First-principles data

1. manganese metagermanate ilmenite, Bi_Ge, site fraction 1/8: PBEsol substitution energy 2.84 eV
2. Ru₂YSi₂ in I4/mmm, tetragonal, Ce_Y, site fraction 1/5: PBE (remark: doubtful: it includes the strain energy of another functional's geometry) substitution energy 0.14 eV